DFT results

| Crystal | Space group | System | Theory | Remark | Result |
|---|---|---|---|---|---|
| MgSnS2 | - | 2D sheet, +4% uniaxial strain along a shortest lattice vector | HSE06@PBE | doubtful | ionization potential 6.6 eV |
| SnF4 | I4/mmm | +0.8% biaxial strain in the (001) plane | DFT-LDA | - | E(ε) − E(0) 1.377 meV atom⁻¹; average in-plane stress (σxx + σyy)/2 (tensile > 0) 2.532 GPa |
| CuZnS2 | Pmc21 | - | DFT (PBE) | - | distance from sulfur to the furthest atom in its first coordination sphere 2.350 Å |
| stibnite-type Bi2S3 | - | - | r2SCAN+D3(BJ) | - | distance from sulfur to the furthest atom in its first coordination sphere 3.037 Å |